{"compound": "ZnGaAsS", "space_group": "R3m", "system": "-1.6% biaxial strain in the (0001) plane", "method": "r2SCANh", "calculated Eg (direct) [eV]": 1.943}
{"compound": "Al3Si5N9O", "space_group": "Pbcm", "method": "r2SCAN meta-GGA", "electron band mass [m₀]": 0.35}
{"compound": "V7Mo", "space_group": "P4/mmm", "system": "in the unit cell of Nb7Mo", "method": "r2SCAN meta-GGA", "average nearest-neighbor distance ⟨dNN⟩ [Å]": 2.809, "first-shell ⟨d⟩ at the V site [Å]": 2.921}
{"compound": "Mg5Ag6Al", "space_group": "Immm", "method": "HISS", "average volume per atom [A^3/atom]": 18.0}
{"compound": "C10H6B2F4N4", "space_group": "C2/m", "system": "at p = 4 GPa", "method": "r2SCAN+rVV10", "remark": "doubtful", "hole conductivity effective mass (directional harmonic mean) [m₀]": 4.139}
{"compound": "Mn2RuC6P6", "space_group": "P-31m", "method": "HSE06 hybrid DFT", "maximum local spin moment [μB]": 4.069}
{"compound": "Mn2IrO4", "space_group": "Imma", "system": "Imma-ordered, unlike-pair fraction 62%", "method": "DFT-LDA", "remark": "not the ground state; doubtful: it includes the strain energy of another functional's geometry", "E − E(Cmmm ordering) [meV atom⁻¹]": 104.0}
{"compound": "orthorhombic tridymite (silica)", "space_group": "C222_1", "system": "+5.4% [001]/[100] shear strain", "method": "r2SCAN meta-GGA", "electron band mass [m₀]": 0.55, "expt.": "SiO2 (amorphous): electron mass 0.5 m_e (film, tunnelling effective mass, thermally grown thin oxide, Fowler-Nordheim tunnelling)"}
{"compound": "Ni7Mg", "space_group": "Fm-3m", "system": "under biaxial strain of +1% in the (001) plane, other dimensions fixed", "method": "WC", "density of states within about 0.2 eV of the Fermi energy [states/eV per atom]": 1.254, "spin polarization near the Fermi level [%]": -66.11, "maximum local spin moment [μB]": 0.529}
{"compound": "MnRuZnGa", "space_group": "F-43m", "system": "noncollinear tetrahedral spin configuration", "method": "DFT (PBEsol)", "density of states within about 0.4 eV of the Fermi energy [states/eV per atom]": 0.760, "maximum local spin moment [μB]": 2.806, "E − E(FM start) [meV per Mn atom]": 204.8}
{"compound": "LaFeSnN", "space_group": "P4/nmm", "system": "moments aligned ferromagnetically", "method": "SOGGA11", "remark": "doubtful: it includes the strain energy of another functional's geometry", "formation energy [eV per atom]": -0.55}
{"compound": "Ru2Si", "space_group": "Fm-3m", "method": "MACE-MPA-0 (machine-learned potential)", "average volume per atom [A^3/atom]": 15.2}
{"compound": "VPt3", "space_group": "Pm-3m", "system": "+3% biaxial strain in the (001) plane", "method": "MEAM (force field)", "total energy per atom referenced to zero strain [meV atom⁻¹]": 30.48, "average in-plane stress (σxx + σyy)/2 (tensile > 0) [GPa]": 13.76}
{"compound": "Cs2HfClBr5", "space_group": "I4mm", "method": "DFT-LDA", "remark": "doubtful: it includes the strain energy of another functional's geometry", "formation energy [eV per atom]": -2.02}
{"compound": "ScPtCuAl", "space_group": "F-43m", "method": "DFT (PBEsol)", "incompressibility [GPa]": 146}
{"compound": "RbMoBr6", "space_group": "R-3m", "method": "DFT (PBEsol)", "average volume per atom [A^3/atom]": 31.4}